DFT results

With DFT-r2SCAN, we obtain for S1 Sb4 Sc5 (I4/mmm) an absorption of a small sphere in water (400 to 700 nm) of 14 μm²/μm³ and an absorption of a small sphere in water (700 to 1350 nm) of 6.3 μm²/μm³.